| crystal | space group | case | theory | remark | result |
|---|---|---|---|---|---|
| gaseous RhCl3 | - | name: rhodium trichloride | ωB97M-V//ωB97X-D3(BJ) | a ground state's spin is unsure | Rh 4d weight in the excess-electron MO of the relaxed anion 74 %; Cl 3p weight in the excess-electron MO of the relaxed anion 25 %; r_rms (added-electron orbital, anion at its optimized geometry) 1.5 angstrom |
| hydrogenated amorphous silicon carbonitride (SiCN:H) with 39% H (modelled as Si36N22C28H54) | - | reaction Si-H + H2 → Si-H + H2 of one molecule with one Si-H bond, at one 1.46 Å bond picked for a low product, with the attacked Si bonded to 1 H and 3 N, and the leaving H to 1 Si | PBE0-D3(BJ) on r²SCAN+rVV10 geometries | the glass is a bond-switching model | calculated Eg(Γ) before the molecule arrives 5.67 eV; calculated Eg (supercell, Γ, pre-reaction complex) 5.67 eV; calculated Γ-point band gap of the cell at the transition state 4.82 eV; calculated band gap Eg of the simulation cell (Γ point, product) 5.65 eV |
| CH₃CH₂CH₂CH₂* → CH₃CH₂CH₂CH* + H* on the Si-terminated CoSi₂(111) surface | - | - | rev-vdW-DF2 | - | C-H separation at the saddle point for the dissociating bond 1.74 angstrom; rigid-slab imaginary frequency at the first-order saddle point, given as a positive number 595 cm-1; Bader charge on the adsorbate in the transition state (net) -0.88 e; ΔZPE‡ (forward) -0.15 eV |
| α-cristobalite SiO₂(101) surface with 4.9 single silanol groups/nm² | - | reaction O-SiHCl2* + H → O-SiHCl* + HCl (ligand's removal by a hydrogen atom; following O-H* + SiHCl3 → O-SiHCl2* + HCl; the grafted Si is bonded to one O of the surface), in-plane supercell area of 1.63 nm² | transition-state theory on HSE06-D3(BJ)//r²SCAN+rVV10 with a ωB97M-V cluster correction | not checked against measurements | common logarithm of the reaction rate in s⁻¹ per open site under 1 Torr of reactant gas at 100 °C -7.7; common logarithm of the reaction rate in s⁻¹ per open site under 1 Torr of reactant gas at 200 °C -4.9; common logarithm of the reaction rate in s⁻¹ per open site under 1 Torr of reactant gas at 300 °C -3.0; common logarithm of the reaction rate in s⁻¹ per open site under 1 Torr of reactant gas at 400 °C -1.8 |
| Cl-covered Si(001)-(2×1) whose reaction site has one Ge atom directly underneath | - | reaction H2(g) + Cl* → H* + HCl(g) (exchange with a surface group; the two bonds swap partners) at a surface Si atom, A = 2.36 nm² per surface cell | transition-state theory on RPBE//r²SCAN+rVV10 | not checked against measurements | common logarithm of the barrier-crossing frequency per free site, in s⁻¹, from the gas at 1 Torr and 400 °C -13.7; common logarithm of the barrier-crossing frequency per free site, in s⁻¹, from the gas at 1 Torr and 600 °C -9.5; common logarithm of the barrier-crossing frequency per free site, in s⁻¹, from the gas at 1 Torr and 800 °C -6.9; common logarithm of the barrier-crossing frequency per free site, in s⁻¹, from the gas at 1 Torr and 1000 °C -5.1 |
| CH₃OH(ads) → CH₂OH(ads) + H(ads) on Rh(111) at a CO precoverage of 9.9 nm⁻² | - | in-plane cell area 1.01 nm² | harmonic transition-state theory on optB88-vdW//rev-vdW-DF2 | the same calculation in rev-vdW-DF2 missed its lab check on clean surfaces' barriers; the barrier may be too high, as the path starts above the reactants' lowest state | log₁₀ of the forward rate constant kf (s⁻¹) at 200 °C 4.2; log₁₀ of the forward rate constant kf (s⁻¹) at 300 °C 5.8; log₁₀ of the forward rate constant kf (s⁻¹) at 400 °C 6.9; common logarithm of the rate constant of the back reaction in s⁻¹ per site, at 300 °C and unit coverages 10.4 |
| clean amorphous InGaZnO₄ | - | Zr atom (bonded to 3 N and 5 C, and to O of the surface) of intact adsorbed ZrCp(NMe2)3, surface concentration Γ = 0.86 nm⁻² | PBEsol ΔSCF on r²SCAN+rVV10 geometries | its lab check passed, but had no case like this; one small patch, and a learned potential made the glass; its calibration, in a metal, may not carry over; at best metastable, as a reacted form is lower; less sure for a transition metal in a compound | EB(Zr 3d5/2) (adsorbate-free surface E_vac = 0, calibrated to one experimental line) 186.47 eV |
| electron-induced loss of a singly charged fluorine cation from gas-phase CF₃CH₂CHF₂ leaving neutral CHF₂CH₂CF₂ and 2 free electrons | - | parent molecule: 1,1,1,3,3-pentafluoropropane | CCSD(T)//ωB97X-D3(BJ) | - | thermodynamic threshold (T = 0 K) 22.72 eV |
| rutile stannic oxide | - | Oᵢ, charge +1, spin 1/2, about C1 symmetry, nucleus: O with 3 Sn at 2.05 to 2.11 Å, 2.63 Å from the atom with the most spin | DD-PBE0 on HSE06 geometries | - | ¹⁷O A_iso -4.82 MHz; b(¹⁷O) in A∥ = a + 2b -2.68 MHz; CQ(¹⁷O) 6.73 MHz; local spin population from Voronoi analysis 0.014 electrons |
| molybdenum monocarbide | P6̄m2, No. 187 | shear displacement by [0001] across the (011̄0) plane | r2SCAN meta-GGA | - | Burgers vector magnitude of the slip 2.817 angstrom |
| amorphous HfO2 with 6.7 F per nm² | - | reaction Hf(C2H5)2* + 2 F* → Hf vacancy + HfF2(C2H5)2(g) at a top Hf atom (originally bonded to 5 F and 1 O), 1.19 nm² cell | ωB97M-V//r²SCAN+rVV10 | not checked against measurements; a state may be metastable; one patch of a glass that a learned potential made; the surface is metastable, as it has a lower form | etch product desorption energy 4.30 eV |
| the gas-phase reaction MgCp2(py) → MgCp2 + pyridine | - | py: pyridine | r²SCAN-D4//PBE0-D3(BJ) | not checked against measurements | bond dissociation energy at 298 K (as an enthalpy) 39.3 kJ/mol |